Simulation summary

| compound | space group | case | theory | remark | result |
|---|---|---|---|---|---|
| LiO8 | Cm, No. 8 | - | BEEF-vdW | - | DOS within ~0.2 eV of EF 0.406 states/eV per atom |
| ZrTe2S | P2_1/m, No. 11 | in the TiTe2S lattice | rVV10 | - | wavenumber of the lowest-lying optical phonon at the Brillouin zone centre (negative if imaginary) 57.83 cm-1 |
| Mg3Zn3S2Te3Se | Cm | -2% uniaxial strain along [010] | PBEsol | - | strain-induced change in total energy 1.925 meV atom⁻¹; uniaxial stress σ (positive in tension) -1.201 GPa |
| KCdP | P6_3/mmc, No. 194 | - | vdW-DF3-opt1 | without LO-TO splitting | highest optical phonon frequency at Γ 276 cm-1 |
| Ge2SSe2Te | P3m1, No. 156 | - | rVV10 | without LO-TO splitting | highest optical phonon frequency at Γ 315 cm-1 |
| BaIrRhC2 | I-4m2, No. 119 | - | PBEsol | - | wavenumber of the lowest-lying optical phonon at the Brillouin zone centre (negative if imaginary) 54.56 cm-1; phonon contribution to the basal-plane electrical resistivity at 300 K 28.96 μΩ·cm; 300 K lattice-scattering resistivity along c 23.90 μΩ·cm; electron-phonon coupling constant λ 0.262; electron MFP at 300 K 10.81 nm |
| LiClF6 | R-3, No. 148 | - | HSE06 | doubtful: it relaxed to a cell whose proportions differ from the given one's by over 8% | wavenumber of the lowest-lying optical phonon at the Brillouin zone centre (negative if imaginary) -212.9 cm-1 |
| Na2GaF5 | P4/mmm | - | HSE06 | doubtful | hole conductivity effective mass (directional harmonic mean) 3.229 m_0 |
| CoAl4 | I4/mmm, No. 139 | shear strain of +3.38% between the [110] and [001] directions | HSE06 | - | calculated band gap Eg 0.0 eV |
| Pb2AlTaO6 | Fm-3m, No. 225 | - | PBEsol | - | calculated lowest direct band-gap energy E_dir 2.617 eV |
| Al2Ga2P2AsSb | Pmm2, No. 25 | - | LDA | - | wavenumber of the lowest-lying optical phonon at the Brillouin zone centre (negative if imaginary) 68.89 cm-1 |
| Li2AlF5 | P4/mmm, No. 123 | - | PBEsol | - | electron band mass 0.70 m_0 |